Computed values

low-density a-InGaZnO$_4$ (ρ = 5.24 g/cm³), 12 O atoms (those within 4 Å of the defect) at an O vacancy (charge +2; the missing O was bonded to 1 In, 2 Ga and 1 Zn; nearest metals Ga at 1.9 Å, Ga at 2.0 Å, Zn at 2.1 Å, In at 2.5 Å and Zn at 3.7 Å) by r²SCAN (remark: not checked against measurements; a learned potential made the glass; includes a lasting rearrangement of the glass; without the cell's charged background, about 0.2 eV higher per unit of positive charge) => average O 1s XPS binding-energy shift (initial-state approximation, referenced to the same atoms without the defect) 0.25 eV
amorphous In-Ga-Zn oxide (In:Ga:Zn = 1:1:4), 19 O atoms (those within 4 Å of the defect) at an O vacancy holding one H (charge -1; as H on metal; the missing O was bonded to 4 Zn; nearest metals Zn at 1.5 Å, Zn at 1.7 Å, In at 2.1 Å, Zn at 2.7 Å and Zn at 3.3 Å) by r²SCAN (remark: not checked against measurements; a learned potential made the glass; it may ionize in a larger cell; metals trap two of the electrons, and in HSE06 such forms are almost never as stable as charge +1; without the cell's charged background, about 0.2 eV higher per unit of positive charge) => average O 1s XPS binding-energy shift (initial-state approximation, referenced to the same atoms without the defect) -0.14 eV
amorphous indium gallium zinc oxide with an atomic ratio of In:Ga:Zn = 4:1:1, 13 non-hydroxyl O atoms (those within 4 Å of the defect) at interstitial H (charge +1; as a hydroxyl; nearest metals In at 2.3 Å, In at 2.6 Å, Zn at 2.6 Å, In at 2.6 Å and In at 2.8 Å) by r²SCAN (remark: not checked against measurements; a learned potential made the glass; without the cell's charged background, about 0.2 eV higher per unit of positive charge) => average O 1s XPS binding-energy shift (initial-state approximation, referenced to the same atoms without the defect) 0.12 eV
monoclinic HfO2(001) between TiN(111) electrodes, model's 5 O atoms bonded to two Hf and one Ti in the monoclinic HfO2(001) in a stack by PBEsol on r²SCAN geometries (remark: atoms' shifts narrowly missed their lab check; one small model of the interface; the shift's zero is unsure by a few tenths of an eV) => mean initial-state O 1s chemical shift referenced to the average binding energy in monoclinic HfO$_2$(001) between 3 and 5.5 Å from the metal -0.29 eV, lowest value of the initial-state contribution to the O 1s binding energy shift, measured from the mean line in monoclinic HfO$_2$(001) at a distance of 3 to 5.5 Å from the metal -0.49 eV, O 1s initial-state CLS, maximum (ref. mean line in m-HfO$_2$(001), 3–5.5 Å from metal) -0.15 eV
amorphous indium gallium zinc oxide with an atomic ratio of In:Ga:Zn = 1:4:1, 14 O atoms (those within 4 Å of the defect) at an O vacancy (charge +2; the missing O was bonded to 1 In and 2 Ga; nearest metals Ga at 2.4 Å, In at 2.5 Å, Ga at 2.9 Å, Ga at 2.9 Å and Ga at 3.3 Å) by r²SCAN (remark: not checked against measurements; a learned potential made the glass; without the cell's charged background, about 0.2 eV higher per unit of positive charge) => average O 1s XPS binding-energy shift (initial-state approximation, referenced to the same atoms without the defect) 0.36 eV
amorphous indium gallium zinc oxide with an atomic ratio of In:Ga:Zn = 5:1:3, 12 non-hydroxyl O atoms (those within 4 Å of the defect) at interstitial H (charge +1; as a hydroxyl; nearest metals Zn at 2.6 Å, In at 2.8 Å, Zn at 2.8 Å, In at 2.9 Å and Ga at 3.0 Å) by r²SCAN (remark: not checked against measurements; a learned potential made the glass; includes a lasting rearrangement of the glass; without the cell's charged background, about 0.2 eV higher per unit of positive charge) => average O 1s XPS binding-energy shift (initial-state approximation, referenced to the same atoms without the defect) 0.08 eV
amorphous indium gallium zinc oxide with an atomic ratio of In:Ga:Zn = 2:1:1, 14 non-hydroxyl O atoms (those within 4 Å of the defect) at interstitial H (charge +1; as a hydroxyl; nearest metals Zn at 2.3 Å, Zn at 2.3 Å, In at 2.6 Å, Ga at 2.8 Å and In at 3.0 Å) by r²SCAN (remark: not checked against measurements; a learned potential made the glass; without the cell's charged background, about 0.2 eV higher per unit of positive charge) => average O 1s XPS binding-energy shift (initial-state approximation, referenced to the same atoms without the defect) 0.08 eV
gallium zinc oxide (amorphous, 2 Ga per 1 Zn), 13 O atoms (those within 4 Å of the defect) at an O vacancy (charge 0; the missing O was bonded to 3 Ga; nearest metals Ga at 1.4 Å, Ga at 1.6 Å, Ga at 2.3 Å, Ga at 3.4 Å and Zn at 3.4 Å) by r²SCAN (remark: not checked against measurements; a learned potential made the glass) => average O 1s XPS binding-energy shift (initial-state approximation, referenced to the same atoms without the defect) -0.05 eV
a-Al$_2$O$_3$-coated a-InGa$_3$Zn$_2$O$_8$, model's 8 O atoms bonded to two Ga and one In in the amorphous InGa3Zn2O8 in a stack by PBEsol on HSE06 geometries (remark: atoms' shifts narrowly missed their lab check; one small model of the interface) => mean initial-state O 1s core-level shift (CLS), referenced to the average BE inside the a-InGa$_3$Zn$_2$O$_8$ -0.06 eV, minimum initial-state ΔBE(O 1s) vs. mean line in the a-InGa$_3$Zn$_2$O$_8$ interior -0.36 eV, O 1s ΔBE_max (initial state, vs. a-InGa$_3$Zn$_2$O$_8$ interior mean) 0.35 eV
amorphous In-Ga oxide (In:Ga = 3:1), 13 non-hydroxyl O atoms (those within 4 Å of the defect) at interstitial H (charge -1; as a hydroxyl; nearest metals Ga at 2.4 Å, Ga at 2.5 Å, In at 2.7 Å, Ga at 2.8 Å and In at 3.0 Å) by r²SCAN (remark: not checked against measurements; a learned potential made the glass; it may ionize in a larger cell; metals trap two of the electrons, and in HSE06 such forms are almost never as stable as charge +1; includes a lasting rearrangement of the glass; without the cell's charged background, about 0.2 eV higher per unit of positive charge) => average O 1s XPS binding-energy shift (initial-state approximation, referenced to the same atoms without the defect) -0.19 eV
indium zinc oxide (amorphous, 1 In per 1 Zn), 10 non-hydroxyl O atoms (those within 4 Å of the defect) at interstitial H (charge -1; as a hydroxyl; nearest metals In at 2.7 Å, In at 2.7 Å, In at 2.9 Å, In at 3.1 Å and Zn at 3.1 Å) by r²SCAN (remark: not checked against measurements; a learned potential made the glass; it may ionize in a larger cell; metals trap two of the electrons, and in HSE06 such forms are almost never as stable as charge +1; includes a lasting rearrangement of the glass; without the cell's charged background, about 0.2 eV higher per unit of positive charge) => average O 1s XPS binding-energy shift (initial-state approximation, referenced to the same atoms without the defect) -0.15 eV
non-crystalline Ga$_2$O$_3$, 12 O atoms (those within 4 Å of the defect) at interstitial H (charge -1; as H on metal; nearest metals Ga at 1.6 Å, Ga at 1.9 Å, Ga at 2.8 Å, Ga at 2.9 Å and Ga at 2.9 Å) by r²SCAN (remark: not checked against measurements; a learned potential made the glass; usually not the lowest form at this charge; without the cell's charged background, about 0.2 eV higher per unit of positive charge) => average O 1s XPS binding-energy shift (initial-state approximation, referenced to the same atoms without the defect) -0.12 eV